DFT results

compound, space group, case, functional, remark, result
LiBaSr3B3N6, R-3m, -, HSE06, doubtful: the cell and its end members may not have kept one structure, mixing enthalpy with respect to Im-3m LiSr4B3N6 and Im-3m LiBa4B3N6 -1.686 meV/atom
Ag1 Cd1 Cu1 Se4 Sn1, C2, -, B1WC, -, theoretical electronic band gap 0.54 eV
SnSi3C2Ge2, P3m1, "neutral Ge vacancy (site 2 of 2), 32-atom cell", GGA-PBEsol, -, average nearest-neighbor outward relaxation at the defect site -0.461 Å; largest displacement magnitude among host-lattice atoms 0.535 Å
Pt1 Zn3, Pm-3m, "neutral V_Pt, 32-atom simulation cell, Zn-rich chemical potentials", r²SCAN, -, formation enthalpy 0.18 eV
As2 O3, C2, "two-dimensional (2D) nanosheet, 2-layer", r2SCAN+D3(BJ), -, cleavage energy 0.24 J m⁻²
(0 1 0) Cu5 Ni1 surface, Amm2, film thickness 6.3 Å, HSE06, doubtful: it includes the strain energy of another functional's geometry, surface energy σ 1.58 J m⁻²
(1 1 0) P1 S4 Sc4 surface, I4/m, film thickness 11.5 Å, r²SCAN, -, density of states within about 0.2 eV of the Fermi energy 0.272 states/eV per atom
Ba1 F5 Ga1, C2/c, -, HSE06+BSE, -, binding energy of the lowest zero-momentum exciton 2.121 eV; spectral position of the lowest-energy bright exciton 6.462 eV; refractive index n at 589 nm with electron-hole interaction 1.492